[r2SCAN] Ru₇B₃ (P6₃mc, #186), (21-31) slab: surface energy = 2.80 J/m²
[r2SCAN] NbTi₅C₃ (C2/m, #12), (10-2) slab: surface energy = 2.02 J/m²
[the study of doping limits (r2SCAN, against HSE06's band edges)] BiLa₃O₇ (Cmcm, #63): n-type doping limit below the conduction-band bottom = 0.53 eV, p-type doping limit above the valence-band top = 1.09 eV
[r2SCANh] Hf₇ZrC₄N₁₆ (P3m1, #156): calculated band gap with spin-orbit coupling = 3.38 eV, density = 7.79 g/cm³, energy above competing phases = 0 meV/atom
[r2SCAN] TaCa₂K₃O₆ (C2/m, #12), (001) slab: surface energy = 0.79 J/m²
[r2SCAN+rVV10] In₆Pt₄La (I-42m, #121): volume = 22.2 Å³ per atom
[r2SCAN] RbNi2S2 (I4/mmm): volume = 19.1 Å³ per atom
[r2SCAN] Al₂IrHf₅ (I4/mcm, #140): volume = 20.0 Å³ per atom
[HSE06] SnThPo (I4/mmm, #139): calculated band gap = 0.00 eV
[r2SCAN] PdY₂BaO₅ (P4/mbm, #127): density = 6.68 g/cm³, energy above competing phases = -2 meV/atom, cohesive energy = 6.13 eV/atom
[r2SCAN] CaGeO3 (C2/c), (10-1) surface: semilocal electron affinity = 3.80 eV, semilocal ionisation energy = 7.78 eV
[perturbation theory for the dielectric response (r2SCAN)] ilmenite-type LiAsO₃ (R-3, #148): electronic permittivity behind the polarons = 3.36
[HSE06] diopside (CaMgSi2O6) (C2/c): calculated band gap = 7.08 eV
[r2SCAN] BaSr7Ta32O88 (P312): volume = 13.2 Å³ per atom
[r2SCAN] Sb2Se2S (Pnma): electronic permittivity by r2SCAN = 12.58
[r2SCAN] Ta₂HfN₄ (Cmcm, #63), (130) slab: work function = 2.90 eV
[r2SCAN] In₂MgGe₃Te₂ (C2, #5): formation energy = -0.19 eV per atom
[RPBE] TaTiB₄ (P6/mmm, #191), (10-12) slab: adsorption energy of H by RPBE = -0.63 eV
[r2SCAN with independent particles and HSE06's gap, where absorption reaches 1 per μm] Ag₂BaGeS₄ (I-42m, #121), gap: HSE06, wavelength: 589, thickness: 500 (remark: by direct transitions alone, 1.20 eV above the indirect gap): photon energy at which absorption reaches 1 per μm = 2.91 eV
[r2SCAN] HfOsSb (F-43m): volume = 21.0 Å³ per atom
[r2SCAN] Ga₂Zr₅C₃ (R-3m, #166), interstitial Zn: binding energy of one added Zn atom = 0.73 eV, voltage for one added Zn atom = 0.37 V, volume that one added Zn atom takes up = 6.8 Å³, change of the cell's net moment with one Zn atom added = 0.00 μB
[r2SCAN] Nb₁₅Ba₂O₃₂ (R-3, #148): volume = 12.8 Å³ per atom
[r2SCAN] MnRe₈Ce₈Ca₇H₄₈ (F-43m, #216): density = 6.32 g/cm³, energy above competing phases = -4 meV/atom, cohesive energy = 3.66 eV/atom
[r2SCAN+rVV10] ScAg₃Cl₆ (R-3, #148): density = 4.19 g/cm³, energy above competing phases = 19 meV/atom, cohesive energy = 3.55 eV/atom